Q: What does HSE06 give for the (100) face of NbNaK2O4 [I-4] (14.3 Å film)?
A: The ionization potential is 6.53 eV.

Q: What does r2SCAN+rVV10 give for a sheet of SnGeSe2 [P21/m] (1 layer)?
A: The ionization potential is 4.76 eV.

Q: What does PBEsol give for the (010) surface of AgBi2S3Cl [P21/m] (6.0 Å film)?
A: The ionization potential is 5.40 eV.

Q: What does r2SCAN give for the (100) face of YAsO [Imm2] (3.9 Å film)?
A: The ionization potential is 4.15 eV.

In the lab, CdF2 (Fm-3m) shows an ionisation energy of 11.7 eV (photoemission threshold, Ar-sputtered and annealed surface, UPS).
Q: What does WC give for the (110) face of cadmium difluoride [P42/mnm] (14.5 Å film)?
A: The ionization potential is 8.07 eV.

Q: What does HLE16 give for a sheet of AlPSiS [P3m1] (3 layers) (remark: doubtful)?
A: The ionization potential is 7.59 eV.

Q: What does vdW-DF2 give for the (010) surface of Ca2FeReO6 [P21/c] (5.5 Å film)?
A: The ionization potential is 4.89 eV.

Task: estimate the HSE06 result for the (010) surface of SrCuBiS3 [P21/m] (5.9 Å film).
Answer: ionization potential 4.92 eV

Task: estimate the HSE06 result for the (001) face of indium(I) tetraiodoindate(III) [Pnna] (5.5 Å film).
Answer: ionization potential 6.65 eV

Q: What does PBEsol give for the (010) face of Ag2GeS2Te [Imm2] (17.8 Å film)?
A: The ionization potential is 4.92 eV.

Q: What does LDA give for the (010) face of Rb2HOBr [P21/m] (4.4 Å film)?
A: The ionization potential is 5.01 eV.

Q: What does mTASK give for the (010) surface of Rb2HOCl [P21/m] (8.8 Å film)?
A: The ionization potential is 4.83 eV.

Task: estimate the r2SCAN+D4 result for the (010) surface of Ba2SiO4 [P21/m] (14.2 Å film).
Answer: ionization potential 5.42 eV

Q: What does MS1 give for the (100) face of AlCu2BS4 [I-4] (10.1 Å film)?
A: The ionization potential is 5.65 eV.

Task: estimate the r2SCAN result for the (100) face of hashemite (barium chromate(VI)) (4.5 Å film).
Answer: ionization potential 7.03 eV

Task: estimate the PBEsol result for the (110) surface of LiSb3O4Cl2 [Amm2] (7.5 Å film).
Answer: ionization potential 6.20 eV